Simulation summary

compound & symmetry & method & result \\
\hline
Cs3CrS4 & Cm & r2SCAN+rVV10 & magnetization M 0.00 μB/atom \\
La₂Ga₂Al & P4/mbm, tetragonal & DFT (r2SCAN) & La 5d PDOS at EF (states/eV/La atom) 0.88; La 4f PDOS at EF (states/eV/La atom) 0.097; Ga 4s PDOS at EF (states/eV/Ga atom) 0.047; Ga 4p PDOS at EF (states/eV/Ga atom) 0.63; Al 3p PDOS at EF (states/eV/Al atom) 0.25 \\
YCuS₂ & P2/m, monoclinic & DFT (r2SCAN) & electron effective mass me* at 13° to [101̄] 0.40 m_e; electron effective mass me* at 7° to [101] 0.49 m_e; effective electron mass in the b direction 0.72 m_e \\
C6H18N4O7S2 & P-1 & r2SCAN + SOC & valence-band spin splitting Δv 0.00 meV; valence-band spin-splitting strength αv 0.00 eV Å; spin-splitting energy ΔE (CB) 0.00 meV; spin-splitting coefficient αCB 0.00 eV Å \\
Li2ZnFe(PO4)2 & P21/m & r2SCAN+U & V/N 10.2 Å3/atom \\
Ni₈Ga₂Si & C2/m, monoclinic & DFT (r2SCAN) & ħω_p (intraband, unscreened) 4.43 eV; minimum unscreened plasma energy over polarizations 4.02 eV; lowest-energy plasmon 18.31 eV; Q_LSP (−ε′/ε″) at 633 nm 0.52; solar absorptivity of the opaque material 36 %; fraction of daylight transmitted by a 10-nm-thick film 29 % \\
IrCuSn₂ & P3̄m1, trigonal & DFT (r2SCAN) & Ir 5d PDOS at EF (states/eV/Ir atom) 0.48; Cu 3d PDOS at EF (states/eV/Cu atom) 0.13; Sn 5s PDOS at EF (states/eV/Sn atom) 0.055; Sn 5p PDOS at EF (states/eV/Sn atom) 0.43 \\
NaPbBrF2 & P4mm & DFT (r2SCAN) & hydrostatic pressure coefficient of the energy gap 34.5 meV/GPa; calculated band gap volume deformation potential -1.10 eV; calculated direct-gap volume deformation potential aV -3.19 eV; bulk modulus under hydrostatic loading 31.8 GPa \\